r2SCAN+rVV10 gives C2/m TaTe2(20-1) on P42/nmc ZrO2(101) (remark: this method failed a lab check: work of separation) a separation work of 0.48 J m-2. r2SCAN+rVV10 gives L12 VIr₃(110) on rhombohedral RbErO₂(101̄4) (remark: this method failed a lab check: work of separation) a separation work of 1.63 J m-2.